Computed values

Q: What does r2SCAN give for a (110) slab of Sc-Ni-Al compound ScNi5Al4 (P4/mmm) (film 4.1 angstroms in thickness)?
A: The surface energy is 1.64 J m-2.

Task: estimate the PBEsol result for a (110) slab of Mn-Co-Pd compound MnCo4Pd (P2/m) (film 4.4 angstroms in thickness).
Answer: surface energy 2.41 J m-2

Task: estimate the LDA result for the (100) surface of MgRuGa (Amm2) (10.5 Å film) (remark: doubtful: it includes the strain energy of another functional's geometry).
Answer: surface energy 1.51 J m-2

Q: What does MS-B86bl give for the (11-20) surface of Mg2RuSn (P63/mmc) (9.1 Å film) (remark: doubtful: it includes the strain energy of another functional's geometry)?
A: The surface energy is 1.12 J m-2.

Task: estimate the PBEsol result for a (110) slab of Mg-Y-Sc compound MgY5Sc4 (P4/mmm) (film 7.3 angstroms in thickness).
Answer: surface energy 1.12 J m-2

Task: estimate the SevenNet-0 (machine-learned potential) result for the AlB2-type VB2(10-11) surface (P6/mmm) (film 15.6 angstroms in thickness).
Answer: surface energy 1.95 J m-2

Task: estimate the PBEsol result for the (100) surface of Sr2CoWO6 (I4/m) (5.5 Å film) (remark: not the ground state).
Answer: surface energy 0.80 J m-2

Q: What does PBEsol give for the double perovskite Sr2ScSbO6(010) surface (P21/c) (film 11.4 angstroms in thickness)?
A: The surface energy is 1.38 J m-2.